Formula  System  Theory  Remark  C_Q(⁷¹Ga) [MHz]  Quadrupolar asymmetry
low-density a-InGaZnO₄ model with ρ = 5.24 g·cm⁻³  Ga atom (with a share of the trapped electrons; neighbours O at 1.84, 1.87 and 1.99 Å; nearest metal Ga at 2.57 Å; 1.45 Å from the defect) at an O vacancy (charge 0; the missing O was bonded to 2 Ga and 1 Zn; nearest metals Ga at 1.4 Å, Ga at 1.6 Å, Zn at 2.2 Å, Ga at 3.3 Å and In at 3.3 Å)  HSE06 on r2SCAN geometries  such values missed their lab check; a learned potential made the glass  21.6  0.47